Calculated properties

When an isolated Pt adatom at the B-type step (triangular microfacet) on Rh(111) is calculated with transition-state theory on PBEsol (remark: the same calculation in r2SCAN+rVV10 missed its lab check on barriers), the intralayer hop rate per path on the terrace, 25 °C is 3.5e+08 s⁻¹, the intralayer hop rate per path on the terrace, 100 °C is 1.9e+09 s⁻¹, the intralayer hop rate per path on the terrace, 250 °C is 1.3e+10 s⁻¹ and the intralayer hop rate per path on the terrace, 400 °C is 3.7e+10 s⁻¹. When an isolated Zn adatom at the B-type step (triangular microfacet) on Ru(0001) is calculated with transition-state theory on r2SCAN+rVV10 with PBEsol's prefactor (remark: this method missed its lab check on barriers; the program warned about an electronic state; the slab's magnetism may be an artefact; only a scale, as the barrier is under 3 kT), the intralayer hop rate per path on the terrace, 250 °C is 1.8e+11 s⁻¹ and the intralayer hop rate per path on the terrace, 400 °C is 3.1e+11 s⁻¹.